First-principles data

Crystal, Symmetry, System, Theory, Median mean free path (MFP) of heat-conducting phonons [nm], Median group speed of heat-conducting phonon modes [km s⁻¹], Median lifetime of heat-carrying phonons [ps]
Ca2BeSi2O7, P-421m, at 300 K, r2SCAN meta-GGA, 18, 3.9, 3.9
AgCrSnS4, No. 74, at 300 K, r2SCAN meta-GGA, 69, 2.3, 26